First-principles data

CoPdZrSi2 (F222)
functional: HISS
V/N: 14.2 Å³/atom

Zn2Al7(10-10) slab (P-31m), 8.5 Å thick
functional: DFT-HSE06
WF: 3.79 eV